Computed values

## orthorhombic RbNiPu2Se4 (rubidium nickel plutonium selenide) (Cmcm)
r²SCAN+rVV10 results
Fermi-level density of states g(EF) in the presence of SOC: 0.41 per eV per atom

## Fr3Sb5O9 (P31m)
r²SCAN+rVV10 results
formation energy: -1.52 eV/atom